Crystal, Theory, Remark, Result
orthorhombic RuB2(110)/hexagonal GaN(11-20), r²SCAN+rVV10, this method failed a lab check: work of separation, interfacial work of separation 2.39 J m⁻²
GaP(001) contacted by Ag, r2SCAN, -, γ_int 1.05 J m⁻²
orthorhombic BaBr2(001) on top of rhombohedral Al2O3(0001), r²SCAN+rVV10 with HSE06 band edges, -, valence-band offset (BaBr2 minus Al2O3) 0.333 eV; conduction-band offset (BaBr2 minus Al2O3) -2.67 eV
P6/mmm CoSn(0001) on F-43m YNiSb(110), r²SCAN+rVV10 with HSE06 band edges, this method failed a lab check: a barrier's change between two metals on one substrate, n-type SBH 0.138 eV; p-type SBH 0.263 eV